Simulation summary

Compound & Symmetry & Theory & Remark & Result \\
\hline
Ca1 Cd1 Ge2 O6 & R3, rhombohedral & HSE & - & calculated smallest valence-to-conduction band separation at the same k-point 4.33 eV; density ρ 5.72 g/cm3; energy above the lowest-energy combination of other phases 56 meV atom⁻¹ \\
As2 Hf1 Sc2 Te1 & P6_3/mmc, hexagonal & r²SCAN & - & bandwidth of hyperbolic dispersion 0.00 eV; C*_ab 8; lightness index L* 63; a* 8; CIELAB b* 0.00; minimum plasma frequency over polarization directions 1.36 eV \\
Co2 In1 Mn1 & Fm-3m, cubic & r²SCAN & the magnetic order is undecided & largest local moment 3.64 μB; saturation magnetisation μ_0M_s 0.00 T; spin polarization ratio at the Fermi energy (absolute value) 0.0 %; lowest energy among non-FM spin configurations, referenced to FM -2 meV per magnetic atom \\
Sr4ON2 & R-3m & r2SCAN+rVV10 & - & mean atomic volume 22.2 Å³/atom \\